Simulation summary

formula	symmetry	functional	cell length a [Å]	cell length c [Å]	mass per unit volume [g/cm^3]	mean nearest-neighbour (NN) spacing [Å]	minimum interatomic distance [Å]
Hf2AgCu	P4mm	r2SCAN	3.340	6.462	12.17	2.791	2.745